{"compound": "Al2 Mg3 O6", "space_group": "No. 160", "method": "r2SCAN+D3(BJ)-ATM", "hole effective mass m_h* harmonically averaged over directions [m_e]": 2.939}
{"compound": "LiZrRhPb", "space_group": "F-43m", "method": "BLYP", "remark": "doubtful", "hole effective mass m_h* harmonically averaged over directions [m_e]": 0.648}
{"compound": "Na2Mg2SbBi", "space_group": "P4mm", "method": "r2SCAN+rVV10", "hole effective mass m_h* harmonically averaged over directions [m_e]": 0.362}
{"compound": "Al1 B1 Cu2 Se4", "space_group": "No. 82", "method": "r2SCAN+rVV10", "hole effective mass m_h* harmonically averaged over directions [m_e]": 0.520}
{"compound": "Br1 F2 K3", "space_group": "No. 71", "method": "r2SCAN+rVV10", "remark": "doubtful", "hole effective mass m_h* harmonically averaged over directions [m_e]": 1.492}
{"compound": "Bi2 Mg1 O6", "space_group": "No. 162", "method": "EV93", "remark": "doubtful", "hole effective mass m_h* harmonically averaged over directions [m_e]": 4.274}
{"compound": "AlAsO4", "space_group": "Cmmm", "method": "vdW-DF-cx", "hole effective mass m_h* harmonically averaged over directions [m_e]": 1.236}
{"compound": "Cu2In2SSe3", "space_group": "C2", "method": "HISS+SOC", "hole effective mass m_h* harmonically averaged over directions [m_e]": 0.283}